TASK on r2SCAN geometries predicts that anatase TiO2 (I41/amd) with W on 3.12% of the Ti sites (9.1×10²⁰ cm⁻³) (periodic array of neutral dopants, at the undoped r2SCAN lattice, no spin-orbit coupling) (remark: the same calculation in HSE06 missed its lab check) has a calculated change in the band gap (undoped host with as many electrons in jellium) of 0.100 eV, an optical effective mass (undoped host with as many electrons in jellium) of 1.13 m_e and a unscreened plasma energy (undoped host with as many electrons in jellium) of 1.50 eV.
HSE06 predicts that B on Al's site next to a vacancy of N in wurtzite AlN (P63mc) (charge 0, spin 1/2, about Cs symmetry, nucleus: Al with 3 N at 1.90 to 1.92 Å, 3.34 Å from the atom with the most spin, mean of 2 alike) (remark: the isotropic part lacks core polarization) has an isotropic ²⁷Al hyperfine coupling a of 4.69 MHz and an axial ²⁷Al hyperfine coupling b (A∥ = a + 2b) of 2.90 MHz.
PBEsol on r2SCAN+rVV10 geometries predicts that a short-circuited CoAl/PbZr0.5Ti0.5O3/CoAl (001) heterostructure with Co-terminated CoAl and with PbZr0.5Ti0.5O3 in the tetragonal P4mm phase (16 cation planes thick, ending in (Zr,Ti)O2 below and PbO above, ordered alloy, CsCl-type CoAl strained to fit the film, abrupt single-domain model, polarized away from the top interface) (remark: the same calculation in HSE06 missed its lab check; sensitive to spin; a band edge is near the Fermi level in r2SCAN+rVV10, so carriers may spill into the film) has an electron barrier (interface that the polarization points away from) of 1.28 eV, an electron barrier (interface that the polarization points toward) of 0.04 eV, a hole barrier (interface that the polarization points away from) of 1.14 eV and a hole barrier (interface that the polarization points toward) of 2.37 eV.
PBEsol predicts that W substituting for Sc at the Σ11 (113)[1-10] symmetric tilt grain boundary in L12 Al3Sc (one solute atom per 1.11 nm²) (remark: not checked against measurements) has a segregation energy from a substitutional site in bulk Al3Sc (negative if bound) (most stable site) of -0.81 eV.
PBEsol ΔSCF on r2SCAN+rVV10 geometries gives a C atom (in C12H14O3Y; bonded to 3 C and Y; C-C 1.41 to 1.50 Å, C-Y 2.69 Å) of the adsorbed product of the step O-Y(MeCp)2* + O3 → O-Y(MeCp)(MeCpO3)* (earlier: Y(MeCp)3 binds at O-H and loses MeCp as MeCpH) on α-cristobalite SiO2(101) slab with single (Q3) silanols at a coverage of 4.9 nm⁻² (coverage 0.61 × 10¹⁴ cm⁻²) (remark: its lab check passed, but had no case like this; the product may have lower forms) a core-level C 1s binding energy (from the vacuum level of the adsorbate-free surface, calibrated to one measured line) of 289.64 eV.
r2SCAN with semicore states predicts that an O atom (bonded to 4 In at 2.17 to 2.24 Å) in amorphous ternary oxide containing indium and gallium in a mole ratio of 3 to 1 (melt-quench model no. 5, without defects) (remark: such values missed their lab check; a learned potential made the glass) has a quadrupole coupling C_Q of ¹⁷O of 2.07 MHz.
HSE06 gives an interstitial Ar atom in GaAs (gallium monoarsenide) (at the energy minimum of the migration path) (remark: the same calculation in r2SCAN missed its lab check) an isotropic principal value of the elastic dipole (positive if it expands the crystal) (charge 0) of 12.5 eV.
PBEsol ΔSCF on r2SCAN+rVV10 geometries gives a C atom (bonded to H and 2 C, and to 2 W of the surface) of intact adsorbed Mo(C6H6)2 on adsorbate-free W(110) (coverage 0.88 × 10¹⁴ cm⁻²) (remark: not checked against measurements; partly dissociated, with a bond stretched by over 18%) a core-level C 1s binding-energy shift (relative to C bonded to H, 2 C and Mo in gaseous Mo(C6H6)2, after adding the adsorbate-free surface's work function) of -0.59 eV.